r²SCAN gives a Ga atom (with a share of the trapped electrons; neighbours O at 1.91, 1.93 and 2.00 Å; nearest metal Zn at 2.60 Å; 1.48 Å from the defect) at an O vacancy (charge 0; the missing O was bonded to 1 Ga and 2 Zn; nearest metals Ga at 1.5 Å, Zn at 1.5 Å, Zn at 2.2 Å, Zn at 3.2 Å and Zn at 3.6 Å) in amorphous Ga-Zn oxide (Ga:Zn = 1:5) (remark: a learned potential made the glass) an additional s electron count in the atom's sphere compared with its defect-free value of 0.11.

r²SCAN gives a Zn atom (with a share of the trapped electrons; neighbours O at 1.97, 2.08 and 2.12 Å; nearest metal In at 2.59 Å; 4.32 Å from the defect) at interstitial H (charge -1; as a hydroxyl; nearest metals Zn at 2.4 Å, Zn at 2.4 Å, Ga at 2.6 Å, In at 2.7 Å and Ga at 3.0 Å) in amorphous mixed oxide of indium, gallium and zinc in the atomic proportions 1:3:6 (remark: a learned potential made the glass; metals trap two of the electrons, and in HSE06 such forms are almost never as stable as charge +1; includes a lasting rearrangement of the glass) an additional s electron count in the atom's sphere compared with its defect-free value of 0.08.

r²SCAN predicts that an In atom (with a share of the trapped electrons; neighbours O at 2.16, 2.18, 2.31 and 2.57 Å; nearest metal Zn at 2.68 Å; 2.62 Å from the defect) at an O vacancy holding one H (charge -1; as H on metal; the missing O was bonded to 2 In and 2 Zn; nearest metals Zn at 1.8 Å, Zn at 1.9 Å, In at 2.1 Å, In at 2.6 Å and Zn at 3.7 Å) in amorphous In-Ga-Zn oxide (In:Ga:Zn = 3:1:1) (remark: a learned potential made the glass; it may ionize in a larger cell; metals trap two of the electrons, and in HSE06 such forms are almost never as stable as charge +1) has an additional s electron count in the atom's sphere compared with its defect-free value of 0.20.

r²SCAN predicts that a Zn atom (with a share of the trapped electrons; neighbours O at 1.88, 2.09 and 2.23 Å; nearest metal Ga at 2.34 Å; 1.87 Å from the defect) at an O vacancy (charge 0; the missing O was bonded to 2 Ga and 1 Zn; nearest metals Ga at 1.4 Å, Zn at 1.9 Å, Ga at 2.0 Å, Ga at 3.3 Å and Ga at 3.4 Å) in amorphous Ga-Zn-O with Ga:Zn = 1:1 (remark: a learned potential made the glass) has an additional s electron count in the atom's sphere compared with its defect-free value of 0.12.

r²SCAN predicts that a Ga atom (with a share of the trapped electrons; neighbours O at 1.89, 1.92 and 1.92 Å; H at 2.13 Å; nearest metal Ga at 2.39 Å; 1.44 Å from the defect) at an O vacancy holding one H (charge -1; as H on metal; the missing O was bonded to 1 In and 2 Ga; nearest metals Ga at 1.4 Å, Ga at 1.6 Å, In at 2.4 Å, Ga at 2.9 Å and Ga at 3.4 Å) in amorphous In-Ga-O with In:Ga = 1:5 (remark: a learned potential made the glass; metals trap two of the electrons, and in HSE06 such forms are almost never as stable as charge +1) has an additional s electron count in the atom's sphere compared with its defect-free value of 0.12.

r²SCAN predicts that an In atom (with a share of the trapped electrons; neighbours O at 2.15, 2.15, 2.16 and 2.32 Å; nearest metal Ga at 2.96 Å; 1.74 Å from the defect) at an O vacancy (charge 0; the missing O was bonded to 3 In and 1 Ga; nearest metals In at 1.7 Å, Ga at 1.8 Å, In at 2.2 Å, In at 2.6 Å and Ga at 3.0 Å) in amorphous In-Ga oxide (In:Ga = 1:1) (remark: a learned potential made the glass) has an additional s electron count in the atom's sphere compared with its defect-free value of 0.12.

r²SCAN gives an In atom (with a share of the trapped electrons; neighbours O at 2.12, 2.17, 2.25 and 2.30 Å; nearest metal In at 2.85 Å; 4.11 Å from the defect) at interstitial H (charge -1; as a hydroxyl; nearest metals Zn at 2.5 Å, In at 2.5 Å, Zn at 2.6 Å, In at 2.7 Å and Zn at 2.7 Å) in amorphous In-Zn-O with In:Zn = 1:3 (remark: a learned potential made the glass; it may ionize in a larger cell; metals trap two of the electrons, and in HSE06 such forms are almost never as stable as charge +1) an additional s electron count in the atom's sphere compared with its defect-free value of 0.11.

r²SCAN gives a Ga atom (with a share of the trapped electrons; neighbours O at 1.88, 1.92 and 1.96 Å; nearest metal In at 2.77 Å; 1.6 Å from the defect) at an O vacancy (charge 0; the missing O was bonded to 2 In and 1 Ga; nearest metals Ga at 1.6 Å, In at 2.0 Å, In at 2.6 Å, In at 3.1 Å and In at 3.4 Å) in amorphous In-Ga-O with In:Ga = 2:1 (remark: a learned potential made the glass) an additional s electron count in the atom's sphere compared with its defect-free value of 0.11.

r²SCAN gives an In atom (with a share of the trapped electrons; neighbours O at 2.13, 2.16, 2.22 and 2.23 Å; nearest metal Ga at 2.68 Å; 1.6 Å from the defect) at an O vacancy (charge 0; the missing O was bonded to 2 In and 1 Ga; nearest metals In at 1.6 Å, Ga at 1.6 Å, In at 2.3 Å, In at 3.2 Å and Ga at 3.5 Å) in amorphous In-Ga oxide (In:Ga = 3:1) (remark: a learned potential made the glass) an additional s electron count in the atom's sphere compared with its defect-free value of 0.10.